1. orthorhombic NiZn2 (Cmcm, #63): r2SCAN CIELAB lightness L* 80, redness (a*) 2, yellowness (b*) 8, C*_ab 9